Computed values

| formula | case | theory | remark | C_Q (e²qQ/h) of ¹⁷O [MHz] |
|---|---|---|---|---|
| non-crystalline InGaZnO4 formed by cooling at 3 kelvin per picosecond | O atom (bonded to 3 Ga; 3.94 Å from the defect) at interstitial H (charge +1; as a hydroxyl; nearest metals Ga at 2.3 Å, Zn at 2.4 Å, Zn at 2.5 Å, Ga at 2.6 Å and Zn at 3.2 Å) | HSE06 on r²SCAN geometries | such values missed their lab check; a learned potential made the glass | 5.36 |